According to PBEsol, MoCo3Al2 (P4/mmm) has a second-order elastic constant C$_{33}$ of 332.1 GPa, a second-order elastic constant C$_{44}$ of 171.9 GPa, a Poisson's ratio (Hill) of 0.246, a polycrystalline longitudinal sound velocity of 7.215 km s⁻¹, a polycrystalline shear wave velocity of 4.188 km s⁻¹ and a Debye temperature derived from elastic moduli of 610.6 K.

At the PBEsol level, O-site P in tetragonal spinel GeCu$_{2}$O$_{4}$ (1 in 16) (remark: doubtful: it relaxed to a cell whose proportions differ from the given one's by over 8%) shows a substitution energy of 3.06 eV.

At the r2SCAN level, SrCaSO (I41md) shows a hole eff. mass (directional harmonic avg.) of 0.998 m0.

At the r2SCAN level, BaZrO$_{3}$ (I4/mcm, no. 140) shows a unit-cell parameter a of 5.945 Å and a c-axis lattice parameter of 8.413 Å.

According to optB88-vdW, the neutral Ba self-interstitial in BaIrZnIn (R3m, no. 160) (32-atom cell) has an electronic DOS in a window of about ±0.4 eV centered on the Fermi energy of 0.596 states/eV per atom.

At the MS1 level, the (100) CsCdAs surface (P4/nmm, no. 129) (13.8 Å film) shows a valence band maximum below the vacuum level of 2.76 eV.

According to r2SCAN, Sc-site Pb in Lu$_{2}$ScAlO$_{6}$ (R3, no. 146) (1 in 4) has a total magnetization of the cell of 1 μ_B and a largest on-site spin moment of 0.176 μ_B.

At the r2SCAN+D3(BJ) level, Se-site Te (site 1 of 3) in NbSn$_{2}$S$_{3}$Se$_{3}$ (P3m1, no. 156) (1 in 12) shows a unit-cell parameter a of 3.647 Å, a c-axis lattice parameter of 18.28 Å, a doped-site bond distance d$_{avg}$, averaged over the 3 nearest neighbours of 2.823 Å and an atomic volume change ΔΩ/Ω$_{0}$ of 1.138 %.

According to r2SCAN, the (010) FeTa$_{2}$O$_{6}$ surface (C2/m, no. 12) (3.8 Å film) has a mean NN distance of 1.860 Å, a slab thickness between the outermost nuclei of 2.218 Å and a shortest interatomic distance of 1.811 Å.

At the r2SCAN level, ordered Ba$_{0.25}$Sr$_{0.75}$O (Amm2, no. 38) (remark: doubtful: the cell and its end members may not have kept one structure) shows a mixing energy relative to BaO and SrO in the P42/mnm structure of 8.011 meV atom⁻¹.

According to r2SCAN, Mn$_{4}$Fe$_{4}$Co (I4/mmm, no. 139) has a net magnetic moment μ of 1.87 μB/atom.

At the PET-OMat-S (machine-learned potential) level, In-site W in B1 InSe (1 in 16) shows a substitution energy of 1.62 eV.

According to r2SCAN, a neutral Si vacancy in Pt$_{5}$AgSi (P4/mmm, no. 123) (28-atom cell, from the pure elements) has a formation energy of 3.70 eV.

At the HSE06 level, a neutral Sc vacancy in ScSbO$_{4}$ (I4$_{1}$md, no. 109) (24-atom cell, from the pure elements) (remark: doubtful: it includes the strain energy of another functional's geometry) shows a formation energy of 15.91 eV.

According to PBEsol, the (100) TlHF$_{2}$ surface (I4/mcm, no. 140) (8.8 Å film) has a conduction band minimum below the vacuum level of 3.32 eV.

According to HSE06, a neutral P vacancy (6-fold site) in ScRu$_{6}$P$_{4}$ (P$\bar{6}$m2, no. 187) (33-atom cell, from the pure elements) (remark: doubtful: it includes the strain energy of another functional's geometry) has a formation energy of 5.26 eV.